With r2SCAN+rVV10, we obtain for Pmmn Ag3Sn(100) on R-3 CaSnF6(01-12) (remark: this method failed a lab check: work of separation) an interface separation energy of 0.353 J/m2. Calculations on a TiRe(100) [Pm-3m]/ZnIn2Te4(001) [I-4] stack, lattice match 2 with r2SCAN+rVV10 (remark: this method failed a lab check: work of separation) yield an interface separation energy of 2.77 J/m2.